Simulation summary

According to band alignment in G0W0 (on r²SCAN's bands), the (001) MoO3-II surface (space group P21/m, no. 11) has an ionisation energy by G0W0 of 9.55 eV and an electron affinity by G0W0 at the most stable face of 5.93 eV. In the lab, MoO3 (Pnma) shows an ionisation energy of 9.5 eV and an electron affinity of 6.4 eV.
According to band alignment in G0W0 (on r²SCAN's bands), the (0001) TlBiCl6 surface (space group R3, no. 146) has an ionisation energy by G0W0 of 9.02 eV and an electron affinity by G0W0 at the most stable face of 5.19 eV.
At the band alignment in G0W0 (on r²SCAN's bands) level, the (110) PbSbO2Cl surface (space group I4mm, no. 107) shows an ionisation energy by G0W0 of 7.06 eV and an electron affinity by G0W0 at the most stable face of 4.08 eV.
According to band alignment in G0W0 (on r²SCAN's bands), the (01-12) LiBiF6 surface (space group R-3, no. 148) has an ionisation energy by G0W0 of 13.24 eV and an electron affinity by G0W0 of 6.20 eV.
At the band alignment in G0W0 (on r²SCAN's bands) level, the (001) Tl2CdO2Cl4 surface (space group C2/m, no. 12) shows an ionisation energy by G0W0 of 8.73 eV and an electron affinity by G0W0 of 5.89 eV.
According to band alignment in G0W0 (on r²SCAN's bands), the (100) WO2Cl2 surface (space group Cc, no. 9) has an ionisation energy by G0W0 of 9.43 eV and an electron affinity by G0W0 at the most stable face of 5.41 eV.